DFT results

Calculations on the recoil ejection of Cl from the surface of initially bare cubic TaN(100), then modified (added Cl: 5.2 per nm²) (chlorine at the very top of the slab, attached through 1 Cl–Ta bond, recoiling perpendicularly outward, 0 K, 0.77 nm² cell) with r2SCAN molecular dynamics (remark: not checked against measurements; r2SCAN probably overstates the slab's magnetism) yield an estimated final outward KE of ejected Cl following a recoil of 4.47 eV of 0.16 eV and an estimated final outward KE of ejected Cl following a recoil of 6.509 eV of 2.15 eV.
Calculations on the recoil ejection of Cl from the surface of amorphous InGaZnO4 loaded with 3.4 nm⁻² HCl, starting from the bare surface (1.16 nm² slab at 0 K, Cl launched along the outward normal from 0.01 Å below the top atom, 1 bond to substrate In) with r2SCAN molecular dynamics (remark: not checked against measurements; a learned potential made the glass) yield an estimated final outward KE of ejected Cl following a recoil of 5.969 eV of 1.40 eV.